First-principles data

clean (0001) surface of ruthenium, reaction C4H10O3P* + H2O → BuPO3H2 + OH* at a full inhibitor layer of butylphosphonic acid (bound by BuPO3H2 → PC4H10O3* + ½ H2; 5.7 per nm²), 1.57 nm² cell, gas at 10 Pa by transition-state theory on optB88-vdW//r²SCAN+rVV10 (remark: r2SCAN+rVV10 missed its lab check on layers' densities and losses; a higher saddle may lie on the way; a lower path may exist; other bonds change too) -> log10 of the back-reaction rate constant in s⁻¹ at 250 °C 10.6
clean (110) surface of tungsten, reaction CH3O3S* + H2O → MeSO3H + OH* at a full inhibitor layer of methanesulfonic acid (bound by MeSO3H → CH3SO3* + ½ H2; 6.1 per nm²), 1.48 nm² cell, gas at 10 Pa by transition-state theory on rev-vdW-DF2//r²SCAN+rVV10 (remark: r2SCAN+rVV10 missed its lab check on layers' densities and losses; a higher saddle may lie on the way; a lower path may exist; the top comes before the co-reactant splits) -> log10 of the back-reaction rate constant in s⁻¹ at 250 °C 10.0, log10 γ (γ = reaction probability per collision) at 250 °C -11.1